Q: What does r2SCAN on r2SCAN+rVV10 geometries give for a polar o-phase (Pca21) HfO2 (100) film with 6 layers of metal ions and vacuum on both sides (polar axis c, 1×2 cell, bare, doped with 1 N for O and 1 F for O per 51 Å² cell, dopants in the outermost cation layer) (remark: not checked against measurements)?
A: The ΔE_sol for host + HF + NH3 → N-doped host + H2O is 1.140 eV per N and the change in E_vac(dopant side) − E_vac(far side) due to doping is -0.49 eV.

Q: What does PBEsol on r2SCAN+rVV10 geometries give for a freestanding rutile-type SnO2 (P42/mnm) nanosheet with (110) faces and a thickness of 6 cation layers (p(2×1), clean surfaces, 2 substitutional N at O sites with 1 O vacancy per 43 Å² cell, dopants in the second cation layer from the surface) (remark: not checked against measurements)?
A: The ΔE_sol (reactant NH3, product H2O) is 2.468 eV per N and the change in E_vac(dopant side) − E_vac(far side) due to doping is 0.16 eV.

Q: What does one-shot HSE06 on r2SCAN+rVV10 orbitals and geometries give for an unsupported (-111) nanosheet comprising 6 cationic layers of m-ZrO2 (P21/c) (with 2 H2O taken up on each face, doped with 2 N for O and 1 O vacancy per 44 Å² cell, dopants in the middle layers) (remark: not checked against measurements)?
A: The ΔE_sol (reactant NH3, product H2O) is 2.954 eV per N.

Task: estimate the r2SCAN on r2SCAN+rVV10 geometries result for a free-standing (10-10) film of 6 cation layers cut from wurtzite (P63mc) ZnO (2×1 cell, bare, doped with 2 N for O and 1 O vacancy per 34 Å² cell, dopants in the outermost cation layer) (remark: not checked against measurements).
Answer: ΔE_sol (reactant NH3, product H2O) 2.161 eV per N and change in E_vac(dopant side) − E_vac(far side) due to doping -0.58 eV

Q: What does LDA on r2SCAN+rVV10 geometries give for a polar o-phase (Pca21) Hf0.5Zr0.5O2 (010) film with 6 layers of metal ions and vacuum on both sides (polar axis c, Hf and Zr in alternate planes, 2×1 cell, bare, doped with 2 N for O and 1 O vacancy per 53 Å² cell, dopants in the outermost cation layer) (remark: not checked against measurements)?
A: The ΔE_sol (reactant NH3, product H2O) is 2.592 eV per N and the change in E_vac(dopant side) − E_vac(far side) due to doping is -0.60 eV.